formula & symmetry & case & functional & result \\
\hline
AlRhNi$_{2}$ & P4/mmm & - & PET-OMat-S (machine-learned potential) & formation energy -0.46 eV/atom \\
half-Heusler BiRhZr & - & - & MACE-MPA-0+D3(BJ) (machine-learned potential) & lowest optical phonon at the zone centre (negative if imaginary) 160.4 cm⁻¹ \\
ZnLaPO & R$\bar{3}$m & -1.5% strain applied along the [11$\bar{2}$0] axis & MACE-MPA-0 (machine-learned potential) & energy relative to the unstrained cell 1.630 meV/atom; uniaxial stress, positive in tension -1.875 GPa \\
GaV$_{5}$ & Cmmm & - & optB88-vdW & density of states within about 0.2 eV of the Fermi level 1.037 states/eV per atom \\
In$_{2}$Ca$_{2}$S$_{5}$ & P$\bar{3}$m1 & under biaxial strain of +0.8% in the (0001) plane & HSE06+D3 & calculated band gap 1.64 eV \\
Ca2IrZn6 & P-3m1 & - & PBEsol & lowest optical phonon at the zone centre (negative if imaginary) 89.76 cm⁻¹; resistivity from phonons at 300 K (in the basal plane) 20.24 μΩ cm; resistivity from phonons at 300 K (along c) 17.20 μΩ cm; electron-phonon coupling constant λ 0.357; electrons' mean free path at 300 K 8.556 nm \\
Sn$_{2}$Rh & I4/mcm & under biaxial strain of +2% in the (001) plane & r2SCAN & lowest optical phonon at the zone centre (negative if imaginary) 64.41 cm⁻¹ \\
Al$_{3}$NiLa & I$\bar{4}$m2 & - & HSE06 & volume 19.4 Å³/atom \\
YTeF & P63mc & - & r2SCAN & density 5.385 g/cm³; mean distance to the nearest neighbour 2.622 Å; lattice constant a 4.102 Å; lattice constant c 9.965 Å; mean distance from the Te site to its 10 nearest neighbours 3.282 Å \\
Al$_{4}$Rh$_{2}$Pt & Cmmm & - & HSE06 & calculated band gap 0.00 eV \\
PbHfSi$_{2}$CGe$_{3}$ & Cm & - & r2SCAN+SOC & formation energy 0.30 eV/atom \\
LiBC & P$\bar{6}$m2 & - & PET-OMAD-S (machine-learned potential) & formation energy -0.38 eV/atom \\
In$_{3}$Al$_{2}$P$_{4}$Sb & R3m & - & HSE06 & volume 25.1 Å³/atom \\
In2GaAlP4 & Pm & -1% uniaxial strain along [010] & DD-PBE0 & calculated smallest direct gap 1.626 eV \\
Mg6SSe2Te3 & Pm & +1.2% biaxial strain in the (100) plane & PBEsol & lowest optical phonon at the zone centre (negative if imaginary) 36.81 cm⁻¹; mean electronic relative permittivity 5.239; long-wavelength refractive index (mean over directions) 2.289 \\
Pd$_{2}$Ba$_{2}$Si$_{3}$Ge$_{3}$ & C2 & - & PET-OMat-S (machine-learned potential) & bulk modulus 69 GPa \\
AlGa$_{3}$BP$_{5}$ & Imm2 & - & PBEsol & electron effective mass 0.40 m_e \\
Ca2PtNi3 & R-3m & - & PET-OMat-S (machine-learned potential) & formation energy -0.44 eV/atom \\
V3WAl2C2 & P3m1 & - & PET-OMat-S (machine-learned potential) & bulk modulus 173 GPa \\
B4NP2As & Cm & - & PBEsol & lowest optical phonon at the zone centre (negative if imaginary) 174.3 cm⁻¹ \\
Au4Si & Im-3m & - & PBEsol & formation energy 0.02 eV/atom \\
CdCu$_{2}$SiSe$_{2}$Te$_{2}$ & C2 & - & PBEsol0 & volume 24.4 Å³/atom \\
OsFrF$_{6}$ & R$\bar{3}$m & - & PBEsol & formation energy -2.16 eV/atom \\
InGa3AlP5 & Cm & - & PET-OMat-S (machine-learned potential) & shear modulus (Hill average) 43.46 GPa; Young's modulus (Hill average) 108.8 GPa; highest zone-centre vibration of the computed cell 423.8 cm⁻¹; energy of mixing from Ga4AlP5 and In4AlP5 in the Imm2 structure 9.849 meV/atom; Poisson's ratio (Hill average) 0.251; Vickers hardness (empirical estimate) 6.563 GPa \\